Simulation summary

According to HSE06-D3//r2SCAN+rVV10, NH2 adsorbed on Ge(100)-(2×1), with one Cl on each dimer atom (coverage 0.78 per nm², reacted: its N on 2 Ge, inserted into a surface bond, and in the surface 1 Ge-Ge bond opened) (remark: not checked against measurements; electrons probably enter the slab's conduction band, so it's sensitive to the cell and method; other products may be lower) has a reactive adsorption energy from the gas (negative if exothermic) of -1.86 eV. According to RPBE-D3//r2SCAN+rVV10, Si(100)-(2×1) with one Cl on each dimer atom and adsorbed SiH2 (undissociated, 0.85 molecules/nm²) (remark: not checked against measurements; at best metastable, as a reacted form is lower in r2SCAN+rVV10) has an adsorption energy (negative if bound) of -0.63 eV. At the optB88-vdW//rev-vdW-DF2 level, *CH3C(CH)OH → *CH3C(CH)O + *H over Ru(10-15) (remark: the same calculation in rev-vdW-DF2 missed its lab check) shows an activation barrier from the adsorbed reactant of 0.49 eV. At the rev-vdW-DF2//r2SCAN+rVV10 level, Sn(NMe2)4 adsorbed on amorphous InGaZnO4 with 6.9 OH per nm² (coverage 0.86 per nm², reacted: SnC8H25N4 (with H from the surface, on Ga and O)) (remark: not checked against measurements; one small patch, and a learned potential made the glass; the surface is metastable, as it has a lower form; other products may be lower) shows a reactive adsorption energy from the gas (negative if exothermic) of -2.28 eV. According to r²SCAN, an O atom (bonded to 2 In and 1 Ga; to 2 In, 1 Ga and 1 Zn without the defect; 2.78 Å from the defect) at an O vacancy holding one H (charge +1; as H on metal; the missing O was bonded to 1 In, 1 Ga and 2 Zn; nearest metals Zn at 2.0 Å, Zn at 2.0 Å, In at 2.2 Å, Ga at 2.5 Å and Zn at 3.4 Å) in amorphous multicomponent oxide with In, Ga and Zn cations in a mole ratio of 1:1:2 (remark: not checked against measurements; a learned potential made the glass; without the cell's charged background, about 0.2 eV higher per unit of positive charge; with the core hole its sign may differ) has an initial-state O 1s binding-energy shift (relative to its element's mean in the defect-free film) of 0.10 eV and an initial-state O 1s binding-energy shift (relative to the same atom without the defect) of 0.26 eV. According to GGA-PBEsol, W_4 cluster on uncovered β-Mo2N(001) (most stable 3D or vertical isomer) has a shortest W-W distance within the cluster of 2.45 Å, a shortest distance to a surface N atom of 2.03 Å, a net Bader charge on the cluster of 0.30 e, a net Hirshfeld spin moment on the cluster of 0.0 μB and an adhesion energy against the free cluster frozen in this shape (positive if bound) of 11.39 eV. According to RPBE, regular In-O bond near the a-HfO2/a-In2O3 interface (0.5 Å into the amorphous In2O3 from interface 1, total charge 0, reaction: among the atoms of In-O + H2, a step that breaks In-O, In-O, In-O, In-O, In-O, In-O and H-H and forms In-O, In-O, In-O, In-H, In-H, In-O, In-O, In-O and O-H) (remark: one path at one site in one model; not checked against measurements) has a reaction energy (final less initial state) of -0.31 eV. According to HSE06 (partly with r2SCAN force constants) + T-matrix and Boltzmann transport, B in an interstitial position in periclase (magnesium oxide) (q = +3, without phonon-carrier scattering) (remark: the same calculation in r2SCAN missed its lab check on dopants that give free carriers; the defect's scattering is probably a little low) has a threshold defect concentration (lowering the lattice thermal conductivity at 300 K by 10%) of 1.7e+19 cm⁻³ and a threshold defect concentration (lowering the lattice thermal conductivity at 300 K by 50%) of 2.4e+20 cm⁻³. According to RPBE on r2SCAN geometries, Al replacing Ir at the coherent twin interface with (111) twin plane in iridium (No. 225) (remark: not checked against measurements; the reference site may not be converged) has a segregation energy (on the site nearest the fault plane, negative if bound) of -0.122 eV and a segregation energy (on the lowest site near the fault, negative if bound) of -0.109 eV. According to B2GP-PLYP-D3(BJ)//ωB97X-D3(BJ), the gas-phase dissociation HNsBu2 → CH3CH2CH(CH3)NHC(CH3)CH2CH3 + H (parent molecule: di-sec-butylamine) (remark: not checked against measurements) has a bond dissociation energy at 0 K of 3.72 eV. According to HSE06 ΔSCF on r2SCAN+rVV10 geometries, a surface N atom (bonded to 2 H and Si, and to B of the adsorbate; donating an H bond to N; level with the adsorbate-free surface's top heavy atom) beside intact adsorbed BMe3 on β-Si3N4(0001) (6.0 NH2/nm², 6.0 NH/nm²) (0.67 nm⁻² coverage) (remark: its lab check passed, but had no case like this) has a core-level N 1s binding energy (from the vacuum level of the adsorbate-free surface, calibrated to one measured line) of 402.82 eV and a core-level N 1s binding-energy shift (relative to the substrate's own line) of 2.39 eV. At the r2SCAN+rVV10 level, Lu/Ta co-substituted Pca2₁ ZrO2 (Lu on 6.25% of cation sites, Ta on 6.25% of cation sites) (unstressed, disorder represented by a single Zr28Lu2Ta2O64 quasirandom cell) shows an effective coordination number of O of 3.4 and a mean bond length of O of 2.140 Å. According to GGA-PBEsol, rhodium metal (No. 225) (sheared along [11-2] on (111) with all other stress components relaxed to a constant 2 GPa hydrostatic tension, stress and strain in excess of their hydrostatic values) has a true shear stress (at 15.6% shear strain) of 13.5 GPa, a true shear stress (at 17.5% shear strain) of 13.3 GPa and a true shear stress (at 21% shear strain) of 11.4 GPa. According to LAK on r2SCAN geometries, an O atom (bonded to 4 In at 2.07 to 2.35 Å) in amorphous In-Ga-Zn oxide (In:Ga:Zn = 1:2:1) (defect-free, quenched sample 1) (remark: such values missed their lab check; a learned potential made the glass) has a quadrupole coupling C_Q of ¹⁷O of 2.81 MHz. At the optB88-vdW//rev-vdW-DF2 level, N(CH3)2* → CH3NCH2* + H* on Al/Co-terminated CoAl(110) (remark: the same calculation in rev-vdW-DF2 missed its lab check) shows an activation barrier from the adsorbed reactant of 0.38 eV. According to transition-state theory on optB88-vdW//r2SCAN+rVV10, hexafluoroacetylacetone (enol) adsorbed on amorphous HfO2 with 6.7 OH per nm² (1.19 nm² cell, gas at 10 Pa) (remark: not checked against measurements; one patch of a glass that a learned potential made) has a log10 of the equilibrium fractional coverage by the intact molecule, ignoring reactions (250 °C) of -3.0. According to ωB97M-V/C-PCM//B3LYP-D4, the aqueous oxidation of the Si-Si bond of SiH-Si across the dimer of a nine-atom cage cut from Si(100) and capped with H (a cluster model of silicon) by HO2⁻ (stepwise oxidative pathway, 1 M etchant, 3 added explicit waters) (remark: this method missed its lab check) has a Gibbs energy of the reactant complex relative to the separated reactants (25 °C) of 29.6 kJ/mol, a Gibbs energy of the first transition state relative to the separated reactants (Si-O forms, 25 °C) of 27.4 kJ/mol, a Gibbs energy of the intermediate relative to the separated reactants (with the bond whole, 25 °C) of 8.7 kJ/mol, a Gibbs energy of the second transition state relative to the separated reactants (Si-O forms, Si-Si breaks and O-O breaks, 25 °C) of 39.8 kJ/mol and a Gibbs energy of the product complex relative to the separated reactants (25 °C) of -485.1 kJ/mol. At the B2GP-PLYP-D3(BJ)//ωB97X-D3(BJ) level, gaseous ZnEt2(AsH3) (name: (arsine)diethylzinc) (remark: not checked against measurements) shows a vertical ionization energy of 8.23 eV and an adiabatic ionization energy of 7.49 eV. At the LAK on r2SCAN geometries level, an O atom (bonded to 2 In and 1 Zn; to 3 In and 1 Zn without the defect; 3.18 Å from the defect) at an O vacancy holding two H (charge 0; as two H on metals; the missing O was bonded to 4 Zn; nearest metals Zn at 1.9 Å, Zn at 2.0 Å, Zn at 2.1 Å, Zn at 2.1 Å and Zn at 3.7 Å) in amorphous multicomponent oxide with In, Ga and Zn cations in a mole ratio of 1:1:4 (remark: such values missed their lab check; a learned potential made the glass; includes a lasting rearrangement of the glass) shows a quadrupole coupling C_Q of ¹⁷O of 4.89 MHz. According to LAK on r2SCAN geometries, a Ga atom (neighbours O at 1.84, 1.86, 1.88 and 1.91 Å; H at 1.91 Å; nearest metal Zn at 2.87 Å; 1.91 Å from the defect) at interstitial H (charge 0; as H on metal; nearest metals Ga at 1.9 Å, In at 2.4 Å, In at 2.5 Å, In at 2.6 Å and Ga at 2.9 Å) in amorphous In-Ga-Zn oxide (In:Ga:Zn = 3:2:1) (remark: a learned potential made the glass; the isotropic part lacks core polarization; this form is never the stable one in HSE06) has an isotropic ⁶⁹Ga hyperfine coupling of -211 MHz, a principal ⁶⁹Ga hyperfine value (smallest in size) of -193 MHz, a principal ⁶⁹Ga hyperfine value (middle in size) of -218 MHz and a principal ⁶⁹Ga hyperfine value (largest in size) of -221 MHz. According to r2SCAN+rVV10, the reaction Cl* + H* → HCl(g) (recombinative desorption) at the two atoms of one dimer (Si-Cl and Si-H) on otherwise clean silicon(001)-2×1 with one antimony atom in the nearest like top site not bonded to the site (surface cell area 2.36 nm²) (remark: this method missed its lab check on barriers; the saddle may be that of another motion) has an activation barrier of 2.69 eV, a reverse barrier (from the adsorbed products) of 0.03 eV and an overall barrier (largest rise from any state to a later one, desorption included) of 2.98 eV. According to HSE06 on r2SCAN geometries, a Zn atom (neighbours O at 1.93, 1.99, 2.00 and 2.04 Å; H at 1.82 Å; nearest metal Zn at 2.86 Å; 1.82 Å from the defect) at interstitial H (charge 0; as H on metal; nearest metals Zn at 1.7 Å, Zn at 1.8 Å, Zn at 2.1 Å, Zn at 3.0 Å and Zn at 3.1 Å) in a-InZnO (In:Zn = 1:5) (remark: a learned potential made the glass; the structure isn't a minimum in HSE06; this form is never the stable one in HSE06) has a net s spin on the atom (in its PAW sphere) of -0.013 electrons, a net p spin on the atom (in its PAW sphere) of -0.006 electrons and a net d spin on the atom (in its PAW sphere) of 0.066 electrons. According to B2GP-PLYP-D3(BJ)//ωB97X-D3(BJ), the reaction Bi(OH)2(g) + e⁻ → Bi(OH)(g) + OH⁻(g) (remark: not checked against measurements) has a thermochemical threshold energy at 0 K of 0.98 eV. At the r2SCAN+rVV10 on rescaled PBEsol geometries level, the B step edge (close-packed, triangular microfacet) on the (111) face of silver (No. 225) (non-reconstructed (775) vicinal slab, 1 ML step height, 15.7 Å terrace width) (remark: such dipoles came out smaller than the few measured ones) shows a step dipole moment per period (positive if it lowers the work function) of 0.119 D.